First-principles data

Calculations on an O atom (bonded to 2 In and 2 Zn; 3.33 Å from the defect) at interstitial H (charge +1; as a hydroxyl; nearest metals Ga at 2.4 Å, In at 2.5 Å, Zn at 2.6 Å, Zn at 2.7 Å and In at 3.2 Å) in amorphous In-Ga-Zn oxide (In:Ga:Zn = 2:1:3) with HSE06 on r2SCAN geometries (remark: such values missed their lab check; a learned potential made the glass; includes a lasting rearrangement of the glass) yield a quadrupole coupling C_Q of ¹⁷O of 1.72 MHz.
With HISS, we obtain for C on Ga's site with added H near the interface of Si3N4 on the polar faces of GaN (3.7 Å from the Si$_{3}$N$_{4}$/Ga-face GaN(0001) interface (interface 1), on the GaN side) (remark: one site in one model; not checked against measurements) a binding energy (positive if bound) relative to a free H atom (charge 0 before and after) of 3.88 eV and a binding energy (positive if bound) relative to a free H atom (Fermi level at the CBM of GaN) of 3.88 eV.
Calculations on Bi on C's site in Si2CN4 (Aea2) with HSE (remark: this method missed its lab check on levels) yield an emission width at 300 K (electron capture at charge 0) of 0.62 eV.
With rev-vdW-DF2, we obtain for an ordered monolayer of the aminosilane C8H21NSi (O-H* + R-SiMe2(NMe2) → O-SiMe2R* + HNMe2, R = butyl) on Si(111), with one OH on each top Si atom (molecular coverage 2.61 nm⁻², 1 per periodic cell) a number of gauche bonds in the tails of 0 per cell, a mean number of bonds to the surface of 1 per molecule and a bond length from the molecule's Si to the surface's O of 1.68 Å.
Calculations on a free-standing 1.26 nm thick (101) film of Ru2Al3 (I4/mmm) (21 atomic layers, both faces Al-terminated and cut 0.58 Å above the next Al layer) with PBEsol on rescaled r2SCAN geometries yield a density of states at the Fermi level of 0.332 states/(eV atom).
Calculations on one Ar atom in amorphous-phase MgSiO$_{3}$ (most stable location in one simulation box, center-to-nearest-atom distance in undisturbed glass: 2.56 Å, shortest contact: Ar···Mg 2.56 Å) with PBE0-D3(BJ) on r2SCAN+rVV10 geometries (remark: not checked against measurements; a learned potential made the glass; bonds of the glass change) yield a solution energy (from the free gas, negative if bound) of 0.31 eV.
Calculations on W2N (I41/amd) with PBEsol on rescaled r2SCAN geometries (remark: not checked against measurements) yield a bulk ballistic conductance per area at 300 K (along [001]) of 0.744 ×10¹⁵ S/m².
Calculations on the reaction MoCl5* → MoCl4* + Cl* on Si-terminated tetragonal MoSi2(112) precovered with 6.5 CH3 per nm² (1.24 nm² cell) with rev-vdW-DF2 (remark: this method missed its lab check on clean surfaces' barriers; the layer has a lower arrangement that the search missed; the surface itself rearranges; may include a further rebuilding of the surface; any barrier to entering the layer is left out) yield an energy of the transition state relative to the gas-phase reactant of -0.69 eV.
With ωB97X-D3(BJ), we obtain for the gas-phase silylation Ir(EtCp)(CO)2 + SiH4 → Ir(SiH3)(CO)2 + EtCpH (EtCpH: 1-ethylcyclopentadiene) a transition-state entropy at 298 K and 1 bar (relative to the separated reactants, singlet path, step 2 of 2) of -150.0 J/(mol K) and a zero-point contribution to the transition-state enthalpy (relative to the separated reactants, singlet path, step 2 of 2) of -0.5 kJ/mol.
Calculations on the reaction 29/2 ZrSi2(s) + Zr(CH3O)(MeCp)2(CH3)(g) → 1/2 ZrO2(s) + 15 ZrSi(s) + 14 SiC(s) + 10 H2(g) with optB88-vdW//rev-vdW-DF2 (remark: this method missed its lab check, putting depositions too far uphill) yield an electronic reaction energy of -8.27 eV, a reaction free energy with each gas at 1 bar (200 °C) of -14.05 eV, a reaction free energy with each gas at 1 bar (300 °C) of -14.82 eV and a reaction free energy with each gas at 1 bar (400 °C) of -15.59 eV.
Calculations on an H atom (of a hydroxyl; nearest O at 1.000 and 1.60 Å; its O has Ga at 1.90 Å (which has 4 O), Zn at 2.11 Å (5 O), Zn at 2.14 Å (5 O)) at interstitial H (charge +1; as a hydroxyl; nearest metals Ga at 2.3 Å, Zn at 2.4 Å, Ga at 2.5 Å, Ga at 2.5 Å and Zn at 2.6 Å) in amorphous gallium zinc oxide with an atomic Ga:Zn ratio of 2:1 with HSE06 on r2SCAN geometries (remark: such values missed their lab check, which had only other elements; a learned potential made the glass) yield a quadrupole coupling C_Q of ²H of 0.187 MHz and a field-gradient asymmetry η of 0.13.
Calculations on silicon at the lanthanum position paired with hafnium at the lanthanum position in hexagonal lanthanum oxide (charge +2, atom: Si with 4 O at 1.63 to 1.68 Å, part of the defect) with PBEsol ΔSCF on r2SCAN geometries (remark: such values missed their lab check; the frozen core may make Si's shifts 10 to 20% too large) yield a core-level Si 2p binding-energy shift (relative to Si on La's site at charge +1) of 0.04 eV.
Calculations on F-adsorbed Rh(100) (θ = 20.9 F/nm², initially adsorbate-free surface) (1.15 nm² supercell) with RPBE//r2SCAN+rVV10 (remark: a rebuilt layer, which a real surface needn't reach; its electronic state is in doubt; r2SCAN+rVV10 missed its lab check on level shifts; r2SCAN+rVV10's magnetism here may be an artefact) yield a work function of 8.06 eV and a change in work function from the unmodified surface of 3.14 eV.
With HSE06 ΔSCF on r2SCAN+rVV10 geometries, we obtain for a Hf atom (bonded to 4 N, and to O of the surface) of intact adsorbed Hf(NEtMe)4 on pristine MgO (100) facet (coverage = 0.71/nm2) (remark: its lab check passed, but had no case like this; its calibration, in a metal, may not carry over; less sure for a transition metal in a compound) a core-level Hf 4f7/2 binding energy (from the vacuum level of the adsorbate-free surface, calibrated to one measured line) of 20.12 eV.
With r2SCAN+rVV10, we obtain for the reaction AlBr* + F* + SiBr4(g) → AlBr2* + SiFBr3(g) at a top Al atom (originally bonded to 6 F) on α-AlF$_{3}$(01$\bar{1}$2) at the hexacoordinated surface site (1.92 nm² supercell) (remark: not checked against measurements; a state may be metastable) a reaction energy of the ligand's uptake of 0.35 eV.
With r²SCAN, we obtain for In interstitial in a-La$_{2}$Si$_{2}$O$_{7}$ (charge: +1, configurational average over supercells) (remark: a learned potential made the glass) a Bader charge of In (at the transition state of migration) of 0.82 e, a net spin moment (at the transition state of migration) of 0.0 μB, a distance from In to its nearest atom (at the transition state of migration) of 2.12 Å and a strain energy of the glass (at the transition state of migration) of 3.44 eV.
With RPBE//rev-vdW-DF2, we obtain for Al(CH3CH(CH2)CH3)(Me-amd) adsorbed on Al-terminated Ni2Al3(10-11) (Me-amd: N,N'-dimethylacetamidinate) (remark: the same calculation in rev-vdW-DF2 missed its lab check) a formation energy (against Al(s), CH4(g), NH3(g) and H2(g)) of 6.82 eV.
Calculations on an ordered monolayer of the alcohol C10H5F17O (R-OH → RO* + H*, R = 1H,1H,2H,2H-perfluorodecyl, H* on a surface anion) on pristine m-ZrO$_{2}$(001) with rev-vdW-DF2 (remark: not checked against measurements; the surface may rebuild to a lower form; a small difference, which magnifies errors) yield a reaction energy per added molecule (on going from 2.48 to 3.73 per nm², negative if favourable) of -2.1 eV.
With r2SCAN (VASP), we obtain for the selenium vacancy at the (0001) I2 stacking fault in hexagonal cadmium selenide (P6$_{3}$mc, #186) (in the q = 0 charge state) (remark: not checked against measurements) a segregation energy (on the site nearest the fault plane, negative if bound) of 0.021 eV and a segregation energy (on the lowest site near the fault, negative if bound) of -0.006 eV.
With HSE, we obtain for molybdenum at the silicon position in zircon (ZrSiO$_{4}$) a highest stable charge of 2 e.
With ωB97M-V//ωB97X-D3(BJ), we obtain for gaseous Ru(NH2)(CO)2 (name: amidodicarbonylruthenium) (remark: not checked against measurements; a ground state's spin is unsure) an adiabatic ionization energy of 7.83 eV.
Calculations on lithium at the aluminum position in monoclinic GaAl$_{7}$N$_{8}$ (Cm, #8) (ordered compound, not a random alloy, Wyckoff site 2a, 4 × N at d$_{avg}$ = 1.90 Å) with DD-RSH-CAM yield a transition level above valence band (+4/+1) of 0.42 eV, a transition level below conduction band (+4/+1) of 5.57 eV, a transition level above valence band (+1/0) of 0.94 eV, a transition level below conduction band (+1/0) of 5.05 eV, a transition level above valence band (0/-1) of 1.68 eV and a transition level below conduction band (0/-1) of 4.31 eV.
Calculations on CH3 adsorbed on Ir(111) precovered with 3.1 acac per nm² (1.61 nm² cell, acac: acetylacetonate) with optB88-vdW//rev-vdW-DF2 (remark: the same calculation in rev-vdW-DF2 missed its lab check on clean surfaces; the layer rearranges into a higher form than its reference, and a lower one may exist; the layer has a lower arrangement that the search missed; the search may have missed a lower arrangement of the layer) yield an adsorption energy (negative if bound) of -1.67 eV.
With r2SCAN+rVV10, we obtain for the reaction Zn(CH3)2(g) + H* → ZnCH3* + CH4(g) (exchange with a surface group; the molecule's C atom bonds to the surface group's H atom, and the rest of the molecule stays on the surface) at a surface P atom on H-covered 2×2 InP(001) surface (a single H on every dimer, surface cell of 1.39 nm²) (remark: not checked against measurements) an activation barrier (from the adsorbed state) of 0.92 eV, a transition-state energy (relative to the separated reactants) of 0.28 eV, a reverse barrier (from the adsorbed products) of 1.61 eV and an overall barrier (largest rise from any state to a later one, desorption included) of 0.92 eV.